First-principles data

| Compound | Symmetry | Case | Method | Third-order force as a percentage of the second-order force for classical thermal displacements | Percentage share of four-phonon interactions in the scattering of heat-conducting phonons | 100 × κ_C/(κ_P + κ_C) |
|---|---|---|---|---|---|---|
| Fe3Ge | Pm-3m | at 300 K | r2SCAN | 14 | 9 | 2 |